Compound & Space group & Theory & Result \\
\hline
ZnInAlS4 & I-4 & r2SCAN & principal EFG component V$_{zz}$ at the Zn site -0.062 ×10²¹ V/m²; asymmetry parameter η of the Zn EFG tensor 0.00; abs(C$_Q$) for Zn 0.182 MHz; position of the highest-frequency peak in the zinc NQR spectrum 0.054 MHz; principal EFG component V$_{zz}$ at the In site 1.50 ×10²¹ V/m²; asymmetry parameter η of the In EFG tensor 0.00 \\
CaLaCrTiO$_6$ & Pc, No. 7 & r2SCAN+U & principal EFG component V$_{zz}$ at the Ca site -2.01 ×10²¹ V/m²; asymmetry parameter η of the Ca EFG tensor 0.38; abs(C$_Q$) for Ca 1.98 MHz; position of the highest-frequency peak in the calcium NQR spectrum 0.418 MHz; principal EFG component V$_{zz}$ at the La site -10.1 ×10²¹ V/m²; asymmetry parameter η of the La EFG tensor 0.59 \\
Sr$_3$AtO$_7$ & Cm, No. 8 & r2SCAN & principal EFG component V$_{zz}$ at the At site 11.5 ×10²¹ V/m²; asymmetry parameter η of the At EFG tensor 0.26 \\
sodium praseodymium telluride NaPrTe$_2$ & Fd$\bar{3}$m, No. 227 & r2SCAN+rVV10 & principal EFG component V$_{zz}$ at the Na site -0.019 ×10²¹ V/m²; asymmetry parameter η of the Na EFG tensor 0.00; abs(C$_Q$) for Na 0.047 MHz; position of the highest-frequency peak in the sodium NQR spectrum 0.023 MHz; principal EFG component V$_{zz}$ at the Te site -0.94 ×10²¹ V/m²; asymmetry parameter η of the Te EFG tensor 0.00 \\
EuZnSn intermetallic & Pnma, No. 62 & r2SCAN & principal EFG component V$_{zz}$ at the Eu site 2.88 ×10²¹ V/m²; asymmetry parameter η of the Eu EFG tensor 0.17; abs(C$_Q$) for Eu 62.9 MHz; position of the highest-frequency peak in the europium NQR spectrum 18.8 MHz; principal EFG component V$_{zz}$ at the Zn site 2.87 ×10²¹ V/m²; asymmetry parameter η of the Zn EFG tensor 0.17 \\
thallium barium lead chloride Tl$_2$BaPbCl$_6$ & P2$_1$/c, No. 14 & r2SCAN+rVV10 & principal EFG component V$_{zz}$ at the Tl site -5.06 ×10²¹ V/m²; asymmetry parameter η of the Tl EFG tensor 0.98; principal EFG component V$_{zz}$ at the Ba site 3.79 ×10²¹ V/m²; asymmetry parameter η of the Ba EFG tensor 0.58; abs(C$_Q$) for Ba 21.6 MHz; position of the highest-frequency peak in the barium NQR spectrum 11.4 MHz \\
yttrium gallium antimonide Y$_5$Ga$_2$Sb$_2$ & Cmce, No. 64 & r2SCAN+rVV10 & principal EFG component V$_{zz}$ at the Ga site 5.61 ×10²¹ V/m²; asymmetry parameter η of the Ga EFG tensor 0.05; abs(C$_Q$) for Ga 23.2 MHz; position of the highest-frequency peak in the gallium NQR spectrum 11.6 MHz; principal EFG component V$_{zz}$ at the Sb site 1.90 ×10²¹ V/m²; asymmetry parameter η of the Sb EFG tensor 0.72 \\
Sm$_2$O$_2$Te & I4/mmm, No. 139 & r2SCAN & principal EFG component V$_{zz}$ at the O site 0.77 ×10²¹ V/m²; asymmetry parameter η of the O EFG tensor 0.00; abs(C$_Q$) for O 0.474 MHz; position of the highest-frequency peak in the oxygen NQR spectrum 0.142 MHz; principal EFG component V$_{zz}$ at the Te site -2.18 ×10²¹ V/m²; asymmetry parameter η of the Te EFG tensor 0.00 \\
cesium rubidium potassium fluoride Cs$_3$Rb$_2$KF$_6$ & C2/m, No. 12 & r2SCAN & principal EFG component V$_{zz}$ at the Rb site 3.24 ×10²¹ V/m²; asymmetry parameter η of the Rb EFG tensor 0.03; abs(C$_Q$) for Rb 10.4 MHz; position of the highest-frequency peak in the rubidium NQR spectrum 5.23 MHz; principal EFG component V$_{zz}$ at the K site 0.76 ×10²¹ V/m²; asymmetry parameter η of the K EFG tensor 0.13 \\
Y$_3$SeS$_2$ & P$\bar{3}$m1, No. 164 & r2SCAN & principal EFG component V$_{zz}$ at the Se site 2.07 ×10²¹ V/m²; asymmetry parameter η of the Se EFG tensor 0.00; principal EFG component V$_{zz}$ at the S site -0.32 ×10²¹ V/m²; asymmetry parameter η of the S EFG tensor 0.00; abs(C$_Q$) for S 0.538 MHz; position of the highest-frequency peak in the sulfur NQR spectrum 0.269 MHz \\
silver indium gallium telluride Ag$_2$InGaTe$_4$ & I$\bar{4}$, No. 82 & r2SCAN+rVV10 & principal EFG component V$_{zz}$ at the In site -0.70 ×10²¹ V/m²; asymmetry parameter η of the In EFG tensor 0.00; abs(C$_Q$) for In 13.0 MHz; position of the highest-frequency peak in the indium NQR spectrum 2.16 MHz; principal EFG component V$_{zz}$ at the Ga site 0.168 ×10²¹ V/m²; asymmetry parameter η of the Ga EFG tensor 0.00 \\
tantalum nickel sulfide TaNiS$_3$ & P2$_1$/m, No. 11 & r2SCAN+rVV10 & principal EFG component V$_{zz}$ at the Ni site -4.34 ×10²¹ V/m²; asymmetry parameter η of the Ni EFG tensor 0.33; abs(C$_Q$) for Ni 17.0 MHz; position of the highest-frequency peak in the nickel NQR spectrum 8.65 MHz; principal EFG component V$_{zz}$ at the Ta site 16.9 ×10²¹ V/m²; asymmetry parameter η of the Ta EFG tensor 0.43 \\
K2Rh2SnO6 & C2/m & r2SCAN & principal EFG component V$_{zz}$ at the Sn site 10.7 ×10²¹ V/m²; asymmetry parameter η of the Sn EFG tensor 0.02 \\
ytterbium cadmium antimonide Yb$_2$CdSb$_2$ & Cmc2$_1$, No. 36 & r2SCAN+rVV10 & principal EFG component V$_{zz}$ at the Cd site 5.23 ×10²¹ V/m²; asymmetry parameter η of the Cd EFG tensor 0.40 \\
barium aluminum arsenide Ba$_3$Al$_2$As$_4$ & C2/c, No. 15 & r2SCAN+rVV10 & principal EFG component V$_{zz}$ at the Al site -0.20 ×10²¹ V/m²; asymmetry parameter η of the Al EFG tensor 0.45; abs(C$_Q$) for Al 0.715 MHz; position of the highest-frequency peak in the aluminum NQR spectrum 0.207 MHz \\
lithium nickel zirconium oxide Li$_2$NiZrO$_4$ & I$\bar{4}$m2, No. 119 & r2SCAN+U & principal EFG component V$_{zz}$ at the Ni site 0.93 ×10²¹ V/m²; asymmetry parameter η of the Ni EFG tensor 0.00; abs(C$_Q$) for Ni 3.63 MHz; position of the highest-frequency peak in the nickel NQR spectrum 1.82 MHz; principal EFG component V$_{zz}$ at the Zr site -7.13 ×10²¹ V/m²; asymmetry parameter η of the Zr EFG tensor 0.00 \\